We ran HSE06 hybrid DFT on A15 V3Au in Pm-3n (+1% uniaxial strain along [001]) and found that its calculated band-gap energy is 0.0 eV. When unstrained V3Au (A15, Pm-3n) is measured, the band gap is 0 eV (a metal, no gap).

We ran LDA+SOC on VSe in P6$_{3}$/mmc (remark: not the ground state) and found that its calculated band-gap energy is 0.0 eV.

When TiRuNi$_{3}$Al$_{3}$ in Amm2 (-0.8% axial strain in the [100] direction) is calculated with HSE06 hybrid DFT, the calculated band-gap energy is 0.0 eV.

When ZnTe in P6422 (-1% biaxial strain in the (10-10) plane) is calculated with GW (G0W0@HSE06), the calculated band-gap energy is 1.5 eV. In the lab, unstrained ZnTe (phase not stated) shows a band gap of 2.26 eV (300 K, direct; zincblende and wurtzite not distinguished).